DFT results

BaMg2Si2 in I4/mmm, electrons
functional: HSE06 + spin-orbit coupling
Seebeck coefficient at 900 K and a carrier concentration of 1e+18 cm⁻³: 4 μV K⁻¹
Seebeck coefficient at 900 K and a carrier concentration of 1e+19 cm⁻³: 4 μV K⁻¹
Seebeck coefficient at 900 K and a carrier concentration of 1e+20 cm⁻³: -1 μV K⁻¹
Seebeck coefficient at 900 K and a carrier concentration of 1e+21 cm⁻³: -53 μV K⁻¹